Computed values

According to r²SCAN, Ni₂CuAl₃(110) surface in P4/mmm, No. 123 (t_film = 8.2 Å) has a surface energy of 1.58 J/m2.
According to EAM (force field), W₅Mo₄(101) surface in I4/mmm, No. 139 (t_film = 11.9 Å) has a surface energy of 2.85 J/m2.
At the HSE12s level, Ta₅NbMo₆(001) surface in Immm, No. 71 (t_film = 13.5 Å) (remark: doubtful: it includes the strain energy of another functional's geometry) shows a surface energy of 3.07 J/m2.
At the r²SCAN level, the (11-20) surface of Sr2CoCuP2 in P-6m2 (5.9 Å film) shows a surface energy of 0.96 J/m2.
According to HSE, the (110) surface of La2AuGe in P4/mmm (5.1 Å film) (remark: doubtful: it includes the strain energy of another functional's geometry) has a surface energy of 0.73 J/m2.
At the r²SCAN level, TlCuBiCl₆(100) surface in C2, No. 5 (t_film = 3.5 Å) shows a surface energy of 0.19 J/m2.
According to SevenNet-l3i5 (machine-learned potential), Ta₄CoSi(101) surface in P4/mcc, No. 124 (t_film = 3.9 Å) has a surface energy of 2.17 J/m2.
At the r²SCAN level, the (110) surface of VPd3Cu2 in P4/mmm (11.6 Å film) shows a surface energy of 1.86 J/m2.